LDA run on TaMo (Cmmm) finished: density of electronic states g(E) within roughly 0.2 eV on either side of the Fermi level = 0.621 states/eV per atom, Fermi velocity averaged over the Fermi surface = 7.432 10⁵ m/s
r2SCAN+D3(BJ) run on In5Ga3S8 (P3m1) finished: average electron effective mass = 0.22 mₑ
r²SCAN run on Sn3Si3N8 (Pm) finished: average electron effective mass = 0.31 mₑ
PBEsol run on Tl2CuSr2O6 (Cmce), -0.8% uniaxial strain along [010] finished: theoretical Eg = 0.0 eV
HSE06 run on Cd4SSe2Te (P3m1) finished: theoretical Eg = 0.9 eV
SevenNet-0 (machine-learned potential) run on AlGaN2O8 (C2), +1.6% biaxial strain in the (001) plane, other dimensions held finished: strain energy Es = 1.134 meV/atom, mean in-plane stress σ∥ (positive = tensile) = 0.978 GPa
PBE run on GaSc2N3 (I4/mmm) finished: C33 = 328.2 GPa, C44 = 151.1 GPa
PBE+U run on Eu3Ba2Si7 (P-62m) finished: maximum spin magnetic moment on a single atom = 6.720 μB
PBE run on Co5PtFeMn (Pmmm), -2% uniaxial strain along [010] finished: lattice parameter a = 3.662 Å, unit cell dimension b = 5.023 Å, cell parameter along the c axis = 5.156 Å, mass per unit volume = 10.52 g/cm³, average nearest-neighbor distance ⟨dNN⟩ = 2.473 Å, d_min(Pt–first shell) = 2.511 Å
PBE run on Al4Hg2Ni (Cmcm) finished: lattice parameter a = 7.460 Å, unit cell dimension b = 8.224 Å, cell parameter along the c axis = 8.212 Å
vdW-DF-C09 run on AgNaO2 (C2/m) finished: lowest optical-branch frequency at the BZ center (negative for an imaginary mode) = 165.1 cm⁻¹
PBE run on Al2Ru (I4/mmm), -1.5% uniaxial strain along [100], other dimensions held finished: average nearest-neighbor distance ⟨dNN⟩ = 2.594 Å, d_min(Ru–first shell) = 2.594 Å, longest Ru bond length in the first coordination shell = 3.154 Å